DFT results

WSrBa₂O₆ (#87) by DFT (r2SCAN) => electron density-of-states effective mass 1.6 m_0, effective density of states in the conduction band at room temperature 4.9e+19 per cm³, gap to the next-higher conduction band 0.84 eV, effective mass of holes 5.2 m_0, hole DOS effective mass 14 m_0, valence-band effective DOS at room temperature 1.3e+21 per cm³
Cs₂HfB₂O₆ (#166) by r2SCAN+rVV10 => electron band mass 0.88 m_0
BaOHF (#31) by DFT (r2SCAN) => electron effective mass along c 0.48 m_0, m_e*[100] 0.52 m_0, electron effective mass along the b axis 0.54 m_0
NiZn₂SbO₆ (#11) by r2SCAN+U => net spin moment 0.00 μB per atom